Computed values

formula; space group; system; measured; method; remark; bulk modulus B_0 [GPa]
KBa2O6I; Fm-3m; -; -; WC; -; 80
C5H4F2OS2; C2/c; -; -; rVV10; -; 10
MnRu2Li; Fm-3m; -; -; r2SCAN meta-GGA; "not the ground state; doubtful"; 150
Nb4AlSn; I422; -; -; r2SCAN meta-GGA; -; 159
MgZn5S5Se; P3m1; -; -; SevenNet-l3i5 (machine-learned potential); -; 65
Ca2SrUO6; R-3; -; -; PBEsol+U+D4; -; 104
InAl3As2Sb2; P3m1; -; -; PET-MAD-S 1.6 (machine-learned potential); -; 57
MoPd7; P-6m2; -; -; EAM (force field); -; 172
Al8N7As; Fmm2; -; -; DFT (PBEsol); -; 171
Sc4InSnC2; P-6m2; -; -; PET-OMAD-S (machine-learned potential); -; 83
CsCdCl2Br; P4/mmm; -; -; BLYP; -; 24
SrPdCl6; R-3; -; -; DFT (PBEsol); -; 26
ThFe2Si2; I4/mmm; -; -; PET-OMat-S (machine-learned potential); -; 151
PbSe; P63mc; -; PbSe (Fm-3m): bulk modulus 50 GPa; BEEF-vdW; doubtful: it relaxed to a cell whose proportions differ from the given one's by over 8%; 12
TaIr3Al2; P4/mmm; at 5 gigapascals; -; r2SCAN meta-GGA; -; 291
TaCoSi; R-3m; -; -; r2SCAN meta-GGA; -; 196